| Crystal | Symmetry | Method | Result |
|---|---|---|---|
| pyrochlore TlNbO3 | - | HSE06, of the electrons alone, at long wavelengths | birefringence δ 0.000; refractive index n 2.524 |
| TlBiO2 | P2/c | rev-vdW-DF2 | volume per atom 20.8 A^3/atom |